DFT results

According to r2SCAN+rVV10 with HSE06 band edges, a vacancy on the Te sublattice (V$_\text{Te}$) in Ba$_3$S$_4$SnTe in Cmcm (growth conditions most conducive to defect formation) (remark: further charges may be stable) has a formation energy with Fermi level at valence band top (charge +2) of -0.53 eV and a formation energy with Fermi level at valence band top (charge 0) of 0.90 eV.
At the HSE06 level, a (010) slab of kyanite (Al$_2$O$_5$Si) (Al$_2$O$_4$ termination above AlSi$_2$O$_4$, from the bulk band edges) shows an ionization potential of 8.3 eV.
According to r2SCAN with HSE06 band edges, a Sn atom occupying a Bi lattice site (Sn$_\text{Bi}$) in Bi$_3$InMo$_2$O$_{12}$ in C2/c (on the 4e position, fractional coordinates 0, 0.16, 0.25) has an emission width at 300 K (electron capture at charge 0) of 0.56 eV.
According to r2SCAN+rVV10 with HSE06 band edges, a N atom occupying a S lattice site (N$_\text{S}$) in Bi$_2$SSe$_2$ in Pnma has a unpaired electrons (charge +3) of 0.00, a unpaired electrons (charge +2) of 1, a unpaired electrons (charge +1) of 0.00 and a unpaired electrons (charge -1) of 0.00.
At the r2SCAN+U level, BaO$_8$V$_3$(100) in P2$_1$/m (2 O termination above O) shows a filled surface states above valence top of 0.61 eV and a tensile surface stress averaged over directions of 0.2 N/m.
At the r2SCAN+rVV10 with HSE06 band edges level, interstitial As in Ga5As3Se3 in Pmm2 (in the growth that favours it most) (remark: further charges may be stable) shows a formation energy with Fermi level in mid gap of 2.30 eV.
At the r2SCAN+rVV10 level, C$_9$H$_7$BrCuN$_3$O$_2$(111) in P-1 (OH$_2$ (out of C$_4$O$_2$H$_4$) termination above C$_4$OH$_2$ (out of C$_4$O$_2$H$_4$) and CuC$_4$N$_2$H) shows an outer atoms move out from slab middle (O) of 0.44 Å.
At the r2SCAN level, the (011) surface of Cd2P2O7 in P-1 (ending in half a plane of O over Cd) shows a filled surface states above valence top of 0.23 eV and a tensile surface stress averaged over directions of 1.4 N/m.
According to r2SCAN+U, MnO$_6$Sr$_2$Ti(111) in Fm-3m (a half-occupied layer of Mn termination above SrO$_3$) has a surface energy of 2.0 J/m2.
According to r2SCAN+rVV10 with HSE06 band edges, Sn on Cd's site in CdSnAsP in I212121 (in the growth that favours it most) (remark: further charges may be stable) has a formation energy with Fermi level in mid gap of 0.27 eV.
At the r2SCAN with HSE06 band edges level, Bi vacancy in Bi2W2O9 in Pbcn (remark: further charges may be stable) shows a unpaired electrons (charge +2) of 1, a unpaired electrons (charge +1) of 2 and a unpaired electrons (charge -3) of 0.00.
At the r2SCAN+rVV10 level, a neutral vacancy on the Se sublattice (V$_\text{Se}$) in Ge$_5$SeTe$_4$ in I4/mmm (Se-rich limit) (remark: Another defect let the crystal relax to a form that is 18 meV per atom lower, so the crystal is unstable at 0 K, and these numbers are for the undistorted form) shows a formation energy of 2.5 eV.
At the r2SCAN level, a disordered solid solution of Ti$_x$Zr$_{1-x}$Si$_2$ (x = 0.25) in Cmcm shows a formation energy of -0.6 eV/atom.
According to HSE06, a Mo atom occupying a Nb lattice site (Mo$_\text{Nb}$) in Nb$_2$O$_{13}$Se$_4$ in Pc (2a (0, 0.0, 0)) has a transition level above valence band (+1/0) of 1.78 eV, a transition level below conduction band (+1/0) of 1.93 eV, a transition level above valence band (0/-1) of 2.90 eV, a transition level below conduction band (0/-1) of 0.81 eV, a transition level above valence band (-1/-2) of 3.08 eV and a transition level below conduction band (-1/-2) of 0.63 eV.
At the r2SCAN level, a random alloy of Al2.5Bi1.5C3 in R-3m (remark: The cell didn't keep the structure that is given, since its atoms moved up to 2.0 Å from their sites and it was strained by 6%, so its values are those of a distorted form) shows a mixing energy of 61.5 meV/atom, an interaction parameter of 0.459 eV per shared site, a density of 6.24 g/cm³ and a volume above Vegard's law of 6.8 %.
According to HSE06, an Al atom occupying a Mg lattice site (Al$_\text{Mg}$) in CuGaMg$_2$Se$_4$ in I-42m (remark: further charges may be stable) has a transition level above valence band (+1/0) of 2.18 eV and a transition level below conduction band (+1/0) of 0.03 eV.